barium zinc oxysulfide (BaZnOS) (Cmcm)
functional: the Bethe-Salpeter equation for an X-ray absorption spectrum (on r²SCAN's bands)
S K-edge XANES first-peak cross section (BSE): 0.22 Mb

chalcopyrite CuGaS2 (I-42d)
functional: the Bethe-Salpeter equation for an X-ray absorption spectrum (on r²SCAN's bands)
S K-edge XANES first-peak cross section (BSE): 0.26 Mb

GeSb₄S₇ (P3̄m1)
functional: the Bethe-Salpeter equation for an X-ray absorption spectrum (on r²SCAN's bands)
S K-edge XANES first-peak cross section (BSE): 0.46 Mb

AgAsS (Pnma)
functional: the Bethe-Salpeter equation for an X-ray absorption spectrum (on r²SCAN's bands)
S K-edge XANES first-peak cross section (BSE): 0.27 Mb